HSE06 (relaxed in HSE06) run on self-trapped-hole peroxide state (q = +2) in a-In-Ga-Zn-O with In:Ga:Zn = 2:1:2 (remark: a learned potential made the glass; not checked against measurements, and a related check on crystals missed) finished: standard deviation over sites at the top of the valence band of the effective correlation energy U = 0.35 eV
HSE06 (relaxed in HSE06) run on self-trapped holes (a peroxide at charge +2) in amorphous In-Zn oxide (In:Zn = 1:5) (remark: a learned potential made the glass; not checked against measurements, and a related check on crystals missed) finished: standard deviation over sites at the top of the valence band of the effective correlation energy U = 0.18 eV